First-principles data

PET-OMAD-S (machine-learned potential) predicts that a neutral Y-on-Al antisite (14-fold site) in YCu4Al8 [Immm] (26-atom cell, from the pure elements) has a ΔE<sub>f</sub> of 0.6 eV.
r2SCAN predicts that the C<sub>i</sub><sup>0</sup> defect in Al<sub>2</sub>Cu [P-3m1] (27-atom cell) has a density of states N(E) averaged over approximately E<sub>F</sub> ± 0.4 eV of 0.279 states/eV per atom.